First-principles data

At the transition-state theory on HSE06-D3(BJ)//r2SCAN+rVV10 level, the reaction [C6H5N]H* + Hf(NMe2)4 → [C6H5N]Hf(NMe2)3* + HNMe2 (Hf(NMe2)4 = tetrakis(dimethylamido)hafnium) at a full inhibitor layer of aniline (bound by aniline → C6H6N* + H*; 1.4 per nm²) on dried amorphous SiO2, with strained, exposed Si and 1.4 free OH per nm² (1.45 nm² cell, gas at 10 Pa) (remark: not checked against measurements; a higher saddle may lie on the way; an unconfirmed saddle; one patch of a glass that a learned potential made; the slab has a lower form; with estimated vibrations) shows a log10 of the rate constant of the reaction from the adsorbed state in s⁻¹ (250 °C) of -1.2.

According to transition-state theory on ωB97M-V//r2SCAN+rVV10, the reaction Hf(NEtMe)4 → Hf(NEtMe)3* + NEtMe* (with further changes of bonds; Hf(NEtMe)4 = tetrakis(ethylmethylamido)hafnium) on hydroxylated monoclinic HfO2(-111), with 2.3 terminal OH and 2.3 bridging OH per nm² (1.31 nm² cell, gas at 10 Pa) (remark: r2SCAN+rVV10 missed its lab check on sticking probabilities; crowded by its periodic images; with estimated vibrations) has a log10 of the rate constant of the reaction from the adsorbed state in s⁻¹ (250 °C) of 5.2.

At the transition-state theory on optB88-vdW//r2SCAN+rVV10 level, the reaction AlCl3 → AlCl3* (between the inhibitors) at a full inhibitor layer of butanethiol (bound by BuSH → C4H9S* + ½ H2; 6.1 per nm²), less one molecule per cell, on clean (110) surface of tungsten (1.48 nm² slab cell, gas phase at 10 Pa) (remark: not checked against measurements; from a constrained structure, not a true saddle; the inhibitors move aside, over an unknown barrier; the reference layer relaxed to a lower form; the top may be a constrained point on the way into the layer; with estimated vibrations) shows a log10 of the rate constant of the reaction from the adsorbed state in s⁻¹ (250 °C) of 3.8.

At the transition-state theory on optB88-vdW//r2SCAN+rVV10 level, the reaction Hf(NMe2)4 → Hf(NMe2)3* + NMe2* (Hf(NMe2)4 = tetrakis(dimethylamido)hafnium) at a full inhibitor layer of aniline (bound by aniline → C6H6N* + ½ H2; 3.9 per nm²), less one molecule per cell, on clean (100) surface of copper (1.01 nm² slab cell, gas phase at 10 Pa) (remark: not checked against measurements; with estimated vibrations) shows a log10 of the rate constant of the reaction from the adsorbed state in s⁻¹ (250 °C) of -3.4.